First-principles data

According to r²SCAN, a (001)-oriented surface of SnVRh2 in I4/mmm, no. 139 (outermost layer VSn, subsurface 2 Rh) has a vacuum work function of 4.3 eV.
According to r²SCAN, a (102)-oriented surface of Cu3TmBa2O6 in P4/mmm, no. 123 (outermost layer O, subsurface Cu (out of CuO), O and Ba) has a vacuum work function of 3.9 eV.
At the r²SCAN level, a (11-21)-oriented surface of InPtSc in P-62m, no. 189 (outermost layer Pt, subsurface In) shows a vacuum work function of 4.3 eV.
At the r²SCAN+rVV10 level, a (001)-oriented surface of Sc3Sb2Te in Immm, no. 71 (outermost layer a half layer of ScTe, subsurface Sb) shows a vacuum work function of 3.4 eV.
According to r²SCAN, a (101)-oriented surface of NbMnSr2O6 in I4/m, no. 87 (outermost layer SrO, subsurface O) has a vacuum work function of 2.5 eV.
At the r²SCAN level, a (11-21)-oriented surface of RuZrSi in P-62m, no. 189 (outermost layer RuSi, subsurface Zr) shows a vacuum work function of 4.5 eV.
At the r²SCAN level, a (10-1)-oriented surface of Mn2MoP12 in C2/c, no. 15 (outermost layer P, subsurface 3 P) shows a vacuum work function of 5.3 eV.
According to r²SCAN, a (001)-oriented surface of Rh3Si4 in Pnma, no. 62 (outermost layer Si, subsurface Rh) has a vacuum work function of 4.6 eV.
According to r²SCAN, a (110)-oriented surface of Ti5La5O17 in Pnnm, no. 58 (outermost layer O, subsurface O (out of Ti2O4), La, a half layer of O, a half layer of O and Ti) has a vacuum work function of 2.8 eV.
At the r²SCAN level, a (011)-oriented surface of Ti5C4N in Immm, no. 71 (outermost layer a half layer of N, subsurface Ti) shows a vacuum work function of 4.1 eV.
At the r²SCAN level, a (101)-oriented surface of AlPd4MgSc2 in P4/mmm, no. 123 (outermost layer 2 Sc, subsurface 2 Pd) shows a vacuum work function of 2.8 eV.
At the r²SCAN level, a (111)-oriented surface of Zn6PtIrBa2 in Fm-3m, no. 225 (outermost layer a half layer of Pt, subsurface BaZn3) shows a vacuum work function of 2.9 eV.
According to r²SCAN, a (0001)-oriented surface of Al2NbTi3C2 in P3m1, no. 156 (outermost layer Al, subsurface Ti, C and Nb) has a vacuum work function of 4.2 eV.
At the r²SCAN level, a (100)-oriented surface of type-I clathrate Au3Ba4Si20 (outermost layer 2 Si, subsurface 4 Si) shows a vacuum work function of 4.4 eV.
According to r²SCAN, a (100)-oriented surface of orthorhombic Co2P (outermost layer Co, subsurface Co, P, P, Co, Co and Co) has a vacuum work function of 4.2 eV.
According to r²SCAN, a (001)-oriented surface of Ga4Zn3Ca2Ge in P-4m2, no. 115 (outermost layer Zn, subsurface 2 Ga) has a vacuum work function of 3.6 eV.
According to r²SCAN, a (100)-oriented surface of antiperovskite PtMn3N in Pm-3m, no. 221 (outermost layer Mn2N, subsurface MnPt) has a vacuum work function of 3.8 eV.
According to r²SCAN, a (010)-oriented surface of Sn2NiCa in Cmcm, no. 63 (outermost layer Ca, subsurface 2 Sn) has a vacuum work function of 2.9 eV.
According to r²SCAN, a (10-14)-oriented surface of NiMoP2 in P63/mmc, no. 194 (outermost layer P, subsurface P and Mo2Ni2) has a vacuum work function of 5.0 eV.
According to r²SCAN, a (010)-oriented surface of Al6Co5Mn in Cmmm, no. 65 (outermost layer Co2Al2, subsurface MnCoAl2) has a vacuum work function of 4.7 eV.
At the r²SCAN level, the (010) surface of Pd3Bi in Pmma (ending in 2 Pd over PdBi) shows a vacuum work function of 4.5 eV.
According to r²SCAN, a (001)-oriented surface of Rh2BaGeP in I4mm, no. 107 (outermost layer a half layer of Ba, subsurface Ge) has a vacuum work function of 1.5 eV.
At the r²SCAN level, a (10-11)-oriented surface of Mn2K3O8 in R-3m, no. 166 (outermost layer a half layer of K, subsurface K and O) shows a vacuum work function of 3.9 eV.
According to r²SCAN, a (001)-oriented surface of Ag3La2Ca in P4/mmm, no. 123 (outermost layer Ag, subsurface La) has a vacuum work function of 4.0 eV.